compound	case	functional	energy relative to the unstrained cell [meV/atom]	mean in-plane stress, positive in tension [N/m]
MoW2Te2SSe3	sheet, +0.75% in-plane biaxial strain	CHGNet 0.3.0+D3(BJ) (machine-learned potential)	1.078	0.765